{"formula": "ScSb3Te6", "sg": "R-3m, rhombohedral", "xc": "evGW0 from r²SCAN", "minimum direct band gap (evGW0) [eV]": 1.32}